Simulation summary

r2SCAN run on Rh4Ir5 [No. 139] finished: total magnetic moment per atom = 0.00 μ_B/atom
r²SCAN+rVV10 run on MgO(100)/B6P(10-11) interface finished: work of separation per unit area = 0.493 J m-2, shortest interatomic distance across the interface = 2.66 Å, interface dipole Δ = -0.335 eV
r2SCAN run on B2 RhGa [Pm-3m] finished: incompressibility = 211 GPa
r²SCAN+rVV10 with HSE06 band edges run on cubic PbTiO3(110)/AlP(110) stack, lattice match 2 finished: E_v(PbTiO3) - E_v(AlP) = -1.51 eV, E_c(PbTiO3) - E_c(AlP) = -1.07 eV
r²SCAN+rVV10 run on Pt(111)/NdAlO3(0001) interface (remark: this method failed a lab check: work of separation) finished: work of separation per unit area = 1.21 J m-2
r²SCAN+rVV10 run on cubic HfO2(111)/Sr3P2O8(0001) interface finished: work of separation per unit area = 0.405 J m-2, shortest interatomic distance across the interface = 2.70 Å, interface dipole Δ = 0.459 eV
r2SCAN run on YSc3O6 [No. 206] finished: incompressibility = 175 GPa
r²SCAN+rVV10 run on Pm-3m TmTl(110) on R-3m SnSb2Te4(0001) (remark: this method failed a lab check: work of separation) finished: work of separation per unit area = 1.63 J m-2
r²SCAN+rVV10 with HSE06 band edges run on Pbcn Rh2S3(100) on F-43m ZnTe(100) finished: E_v(Rh2S3) - E_v(ZnTe) = -0.00552 eV, E_c(Rh2S3) - E_c(ZnTe) = -0.894 eV
r²SCAN+rVV10 run on Cu(111)/Li2Se(111) interface (remark: this method failed a lab check: work of separation) finished: work of separation per unit area = 0.676 J m-2
r²SCAN+rVV10 run on ZnWO4(010)/SrWO4(101) interface finished: work of separation per unit area = 0.720 J m-2, shortest interatomic distance across the interface = 2.05 Å, interface dipole Δ = 1.37 eV
r²SCAN+rVV10 with HSE06 band edges run on P213 CoSi(100) on P42/mnm SnO2(100) (remark: this method failed a lab check: a barrier's change between two metals on one substrate) finished: n-type Schottky barrier height = -0.210 eV, p-type Schottky barrier height = 3.06 eV
r²SCAN+rVV10 run on ThN(110)/body-centered cubic W(110) interface finished: work of separation per unit area = 3.02 J m-2, shortest interatomic distance across the interface = 1.98 Å, contact potential across the interface = -1.92 eV
r²SCAN+rVV10 run on P63/mmc Ti2AlC(0001) on Fm-3m Cs2PtCl6(111) (remark: this method failed a lab check: work of separation) finished: work of separation per unit area = 2.14 J m-2
r²SCAN+rVV10 with HSE06 band edges run on Ge(110)/La2Si2O7(011) stack finished: E_v(Ge) - E_v(La2Si2O7) = 3.07 eV, E_c(Ge) - E_c(La2Si2O7) = -3.21 eV
r2SCAN run on CaCu2O2 [No. 141], (100)-oriented surface finished: surface energy per unit area = 0.76 J m-2
r²SCAN+rVV10 run on Ta2AlC(0001)/TaSb2(10-1) interface finished: work of separation per unit area = 2.66 J m-2, shortest interatomic distance across the interface = 2.68 Å, contact potential across the interface = 0.129 eV
r²SCAN+rVV10 run on CoSi2(110)/MgAg(110) interface, lattice match 3 finished: work of separation per unit area = 2.39 J m-2, shortest interatomic distance across the interface = 2.58 Å, contact potential across the interface = 0.824 eV
r²SCAN+rVV10 with HSE06 band edges run on Na2HgO2(001) with an Al(111) overlayer (remark: this method failed a lab check: a barrier's change between two metals on one substrate) finished: n-type Schottky barrier height = 0.867 eV, p-type Schottky barrier height = 1.92 eV
r²SCAN+rVV10 with HSE06 band edges run on Co3O4(100)/BaSnO3(100) stack finished: E_v(Co3O4) - E_v(BaSnO3) = -0.550 eV, E_c(Co3O4) - E_c(BaSnO3) = 0.0662 eV
r²SCAN+rVV10 with HSE06 band edges run on orthorhombic perovskite BaTiO3(100)/CdSnP2(110) stack, lattice match 3 finished: E_v(BaTiO3) - E_v(CdSnP2) = -2.03 eV, E_c(BaTiO3) - E_c(CdSnP2) = 0.282 eV
r²SCAN+rVV10 run on MgSiAs2(110)/Ho2O2Se(0001) interface finished: work of separation per unit area = 0.752 J m-2, shortest interatomic distance across the interface = 1.69 Å, interface dipole Δ = 1.19 eV
r²SCAN+rVV10 run on KPrS2(10-14)/hexagonal MoTe2(0001) interface finished: work of separation per unit area = 0.336 J m-2, shortest interatomic distance across the interface = 3.66 Å, interface dipole Δ = -0.161 eV
r²SCAN+rVV10 with HSE06 band edges run on monolayer WSe2 stacked on monolayer PbI2 finished: E_c(WSe2) - E_c(PbI2) = 0.737 eV
r2SCAN run on LaMn2Si2 [No. 139] finished: shear modulus = 68 GPa, Young's modulus = 161 GPa
r²SCAN+rVV10 run on Nb(110)/fluorite-structured SrF2(110) (remark: this method failed a lab check: a work of adhesion's change between two substrates) finished: interface separation energy = 0.720 J m-2, work of adhesion W_ad (at most 2γ_metal) = 0.716 J m-2, Young–Dupré contact angle = 135 degrees
r²SCAN with HSE06 band edges run on Pt3In on amorphous Al2O3 (remark: a learned potential made the glass; doubtful) finished: p-type Schottky barrier height = 3.48 eV
HSE06+SOC run on junction between InAlN (In content 18.75%) and GaN, coherently strained to (0001)-oriented In0.1875Al0.8125N (remark: this method failed a lab check: barrier for holes) finished: E_v(In0.1875Al0.8125N) - E_v(GaN) = -0.134 eV
r²SCAN+rVV10 with HSE06 band edges run on hexagonal BN(0001)/GdAlO3(110) stack (remark: 4f levels left out) finished: E_v(BN) - E_v(GdAlO3) = 0.00677 eV, E_c(BN) - E_c(GdAlO3) = -1.31 eV
r²SCAN+rVV10 run on CoGa(110)/SrTiN2(001) interface (remark: this method failed a lab check: work of separation) finished: work of separation per unit area = 0.796 J m-2
r²SCAN+rVV10 run on Nb3B4(001)/CsAuCl3(001) interface (remark: this method failed a lab check: work of separation) finished: work of separation per unit area = 2.63 J m-2
r2SCAN run on L1₀-ordered AgAu, (100)-oriented surface finished: electron work function = 4.67 eV